Computed values

With rev-vdW-DF2, we obtain for the reaction Al(CH3)3* → Al(CH3)2* + CH3* on Rh(111) precovered with 1.9 acac per nm² (1.57 nm² cell, acac: acetylacetonate) a Al-C distance in the transition state (breaking bond) of 2.77 Å, a magnitude of the transition state's imaginary frequency (rigid slab) of 88 cm-1, a net Bader charge on the adsorbate in the transition state of 0.85 e and a zero-point correction to the forward barrier of -0.01 eV.

Calculations on Al(CH3)3(ads) → Al(CH3)2(ads) + CH3(ads) on mixed-terminated (Al/Ru) RuAl(110) with rev-vdW-DF2 (remark: further bonds break past the saddle) yield a Al-C distance in the transition state (breaking bond) of 2.38 Å, a magnitude of the transition state's imaginary frequency (rigid slab) of 145 cm-1, a net Bader charge on the adsorbate in the transition state of 0.32 e and a zero-point correction to the forward barrier of -0.02 eV.

With rev-vdW-DF2, we obtain for the surface step Al(acac)(CH3)2* → Al(acac)(CH3)* + CH3* over Pt(111) (acac: acetylacetonate) a Al-C distance in the transition state (breaking bond) of 2.83 Å, a magnitude of the transition state's imaginary frequency (rigid slab) of 33 cm-1, a net Bader charge on the adsorbate in the transition state of 0.90 e and a zero-point correction to the forward barrier of -0.01 eV.

Calculations on Al(CH3)2ClI* → Al(CH3)ClI* + CH3* on the Al/Cu-terminated η2-CuAl(001) surface, indexed with b < c < a with rev-vdW-DF2 yield a Al-C distance in the transition state (breaking bond) of 2.47 Å, a magnitude of the transition state's imaginary frequency (rigid slab) of 117 cm-1, a net Bader charge on the adsorbate in the transition state of -0.93 e and a zero-point correction to the forward barrier of -0.01 eV.